transition-state theory on r2SCAN+rVV10 (no better than guessing on published processes) run on TiN(111), with a full layer of O in the places of the next N, and H on one O in three versus amorphous SiO2 with 4.1 OH per nm², initial uptake of (cyclopentadienyl)trimethoxohafnium with no inhibitor, precursor at 10 Pa (remark: this method missed its lab check on sticking probabilities; first steps on ideal surfaces, not a film's selectivity; one patch of a glass that a learned potential made; the slab has a lower form; this approach missed its lab check on selectivity; uptake on oxidised TiN may be too high) finished: log10 of the uptake rate on oxidised TiN over that on SiO2 at 150 °C = 0.0, log10 of the uptake rate on oxidised TiN over that on SiO2 at 250 °C = 0.0, log10 of the uptake rate on oxidised TiN over that on SiO2 at 350 °C = 0.6